Formula & Symmetry & Case & Theory & Remark & Result \\
\hline
(101) surface of α-cristobalite SiO2 with a single-silanol density of 4.9 nm⁻² & - & N atom (in C4H15HfN2O3Si; bonded to 2 C and Si) of the adsorbed product of the step Hf-O-H* + SiH(NMe2)3 → Hf-O-SiH(NMe2)2* + HNMe2 (earlier: HfCl4 binds at O-H and loses Cl as HCl, then H2O replaces the grafted group's Cl with OH, releasing HCl (three times)), θ = 0.61 nm⁻² & r2SCAN+rVV10 & the product may have lower forms & bond length N-C 1.45 Å; bond length N-Si 1.69 Å; height above the adsorbate-free surface's top heavy atom 2.5 Å \\
Al3Ni2 & P-3m1 & V_Ni–O complex, oxygen with 4 Al in its first coordination shell & r2SCAN & - & vibrational energy ħω of O in the fixed host (lowest of three modes) 30 meV; vibrational energy ħω of O in the fixed host (middle of three modes) 43 meV; vibrational energy ħω of O in the fixed host (highest of three modes) 61 meV \\